compound; space group; case; method; result
NiAl9; P4/mmm; (102) surface, no spin; r²SCAN; work function Φ 4.1 eV
VCr3B8; No. 6; -; PBEsol; "G 246 GPa; Young modulus 576 GPa"
Co3BeSi4; No. 166; -; anisotropic Eliashberg theory in r²SCAN; Tc (anisotropic Eliashberg, r2SCAN) 0.6 K
NaLuMg6S8; No. 164; temperature: 300; Boltzmann equation in r²SCAN; "κl,avg (300 K, phonon BTE, r2SCAN) 8.73 W/m·K; smallest principal value of the lattice thermal conductivity tensor at 300 K calculated with the r²SCAN functional 2.00 W/m·K; r2SCAN anisotropy ratio (max/min) of the lattice thermal conductivity κL at 300 K 6; mean phonon Γ/ω (r2SCAN, 300 K) 1.1 %; ratio of coherence conductivity κc to total lattice thermal conductivity κL at 300 K (BTE with the r2SCAN functional) 2.29 %"
2H-TaTe2; -; (0001) slab; r²SCAN+rVV10; γ_surf 0.2 J/m²
Ba2Ta8Nb7O32; R3; -; r²SCAN; "mass density 7.65 g/cm3; cohesive energy 7.16 eV atom⁻¹; DOS(EF) 0.12 per eV per atom"
LiZr3N4; Pm-3m; -; r²SCAN; cell volume per atom 11 Å³ per atom
Ti2NbVW2Zn; No. 107; -; r²SCAN; cell volume per atom 16 Å³ per atom